Simulation summary

Task: estimate the DFT-r2SCAN result for monoclinic Ca3 Ir4 Mg7 (#12).
Answer: ε2 at 0.5 eV excluding the intraband (Drude) term 78, ε2 at 0.75 eV excluding the intraband (Drude) term 51, ε2 at 1 eV excluding the intraband (Drude) term 34, ε2 at 1.25 eV excluding the intraband (Drude) term 31, ε2 at 1.5 eV excluding the intraband (Drude) term 24 and ε2 at 2 eV excluding the intraband (Drude) term 19

Q: What does DFT-r2SCAN give for tetragonal Ge1 In1 Pd6 (#123)?
A: The ε2 at 0.5 eV excluding the intraband (Drude) term is 36, the ε2 at 0.75 eV excluding the intraband (Drude) term is 38, the ε2 at 1 eV excluding the intraband (Drude) term is 28, the ε2 at 1.25 eV excluding the intraband (Drude) term is 35, the ε2 at 1.5 eV excluding the intraband (Drude) term is 42 and the ε2 at 2 eV excluding the intraband (Drude) term is 37.

Q: What does DFT-r2SCAN give for hexagonal As1 C2 Nb4 Sb1 (#187)?
A: The ε2 at 0.5 eV excluding the intraband (Drude) term is 63, the ε2 at 0.75 eV excluding the intraband (Drude) term is 33, the ε2 at 1 eV excluding the intraband (Drude) term is 28, the ε2 at 1.25 eV excluding the intraband (Drude) term is 39, the ε2 at 1.5 eV excluding the intraband (Drude) term is 35 and the ε2 at 2 eV excluding the intraband (Drude) term is 20.

Task: estimate the DFT-r2SCAN result for monoclinic Ir1 Ni1 Y2 (#11).
Answer: ε2 at 0.5 eV excluding the intraband (Drude) term 40, ε2 at 0.75 eV excluding the intraband (Drude) term 24, ε2 at 1 eV excluding the intraband (Drude) term 28, ε2 at 1.25 eV excluding the intraband (Drude) term 33, ε2 at 1.5 eV excluding the intraband (Drude) term 32 and ε2 at 2 eV excluding the intraband (Drude) term 25

Q: What does DFT-r2SCAN give for orthorhombic Ag1 Sc1 Sn1 Zn1 (#47)?
A: The ε2 at 0.5 eV excluding the intraband (Drude) term is 34, the ε2 at 0.75 eV excluding the intraband (Drude) term is 30, the ε2 at 1 eV excluding the intraband (Drude) term is 25, the ε2 at 1.25 eV excluding the intraband (Drude) term is 19, the ε2 at 1.5 eV excluding the intraband (Drude) term is 17 and the ε2 at 2 eV excluding the intraband (Drude) term is 19.

Q: What does DFT-r2SCAN give for Ti2Nb2C3 (C2/m)?
A: The ε2 at 3 eV excluding the intraband (Drude) term is 14 and the ε2 at 5 eV excluding the intraband (Drude) term is 11.

Task: estimate the DFT-r2SCAN result for ScCo3Si2 (P6/mmm).
Answer: ε2 at 3 eV excluding the intraband (Drude) term 11 and ε2 at 5 eV excluding the intraband (Drude) term 7.3

Q: What does DFT-r2SCAN give for HfZr2N (Immm)?
A: The ε2 at 0.5 eV excluding the intraband (Drude) term is 22, the ε2 at 0.75 eV excluding the intraband (Drude) term is 23, the ε2 at 1 eV excluding the intraband (Drude) term is 30, the ε2 at 1.25 eV excluding the intraband (Drude) term is 31, the ε2 at 1.5 eV excluding the intraband (Drude) term is 25 and the ε2 at 2 eV excluding the intraband (Drude) term is 21.